Calculations on TbRu2Si2 [I4/mmm] with r2SCAN meta-GGA yield a nearest-neighbour Ru–Si distance of 2.36 Å and a nearest-neighbour Tb–Ru distance of 3.17 Å. With r2SCAN meta-GGA, we obtain for TiTa3Cr8 [R3m] a nearest-neighbour spacing d(Cr–Cr) of 2.42 Å, a nearest-neighbour Ta–Cr distance of 2.83 Å and a nearest-neighbour Ti–Cr distance of 2.84 Å. Calculations on Sr5YIn6 [Immm] with r2SCAN meta-GGA yield a nearest-neighbour Y–In distance of 3.22 Å, a nearest-neighbour spacing d(In–In) of 3.25 Å and a nearest-neighbour Sr–In distance of 3.37 Å. Calculations on ScAuSi [P-6m2] with r2SCAN meta-GGA yield a nearest-neighbour Au–Si distance of 2.50 Å, a nearest-neighbour Sc–Si distance of 2.81 Å and a nearest-neighbour Sc–Au distance of 2.85 Å.